Simulation summary

PdBaO3 in P63mc / vdW-DF-cx (remark: doubtful: it includes the strain energy of another functional's geometry) / E_f: -1.7 eV atom⁻¹
Sc2YSb3 in I4/mmm / DFT-LDA (remark: doubtful: it includes the strain energy of another functional's geometry) / E_f: -1.1 eV atom⁻¹
Mg2VBr6 in C2/m, sheet, 1 layer / PET-OMat-S+D3(BJ) (machine-learned potential) / E_f: -1.5 eV atom⁻¹
Bi2Ca2TeSe3Br2 in Cm / r²SCAN+D3(BJ) (remark: doubtful: it includes the strain energy of another functional's geometry) / E_f: -1.4 eV atom⁻¹
Ag3PTe4 in Pmn21 / SCAN+rVV10 (remark: doubtful: it includes the strain energy of another functional's geometry) / E_f: 0.1 eV atom⁻¹
PbK2Ge2Se4 in C2/m / MACE-MPA-0 (machine-learned potential) / E_f: -0.7 eV atom⁻¹
CoCr3Te4Br4 in P1 / optB88-vdW (remark: doubtful: it includes the strain energy of another functional's geometry) / E_f: -0.5 eV atom⁻¹
In16Au2AgNi5 in I222 / SevenNet-l3i5 (machine-learned potential) / E_f: -0.1 eV atom⁻¹
Cd3BeSeTe3 in Cm / SG4 / E_f: -0.3 eV atom⁻¹
SrTeH2F4 in P-1 / SevenNet-0 (machine-learned potential) (remark: doubtful) / E_f: -1.8 eV atom⁻¹
CrLi2NaO4 in I-42m / HSE06 hybrid DFT (remark: doubtful: it includes the strain energy of another functional's geometry) / E_f: -1.9 eV atom⁻¹
SnSr2Sb2 in Cmc21 / HSE06 hybrid DFT / E_f: -0.8 eV atom⁻¹
Mg2YAu in Cmcm / r²SCAN+SOC (remark: doubtful: it includes the strain energy of another functional's geometry) / E_f: -0.6 eV atom⁻¹
CoPS in P21/c / SevenNet-l3i5 (machine-learned potential) / E_f: -0.6 eV atom⁻¹
two-layer pseudowollastonite (CaSiO3) / MACE-MPA-0 (machine-learned potential) / E_f: -3.2 eV atom⁻¹; vs experiment: formation enthalpy = -377.4 kcal/mol (α (pseudowollastonite), 298 K)
RbIn3 in I-4m2 / HSE06 hybrid DFT (remark: doubtful: it includes the strain energy of another functional's geometry) / E_f: -0.2 eV atom⁻¹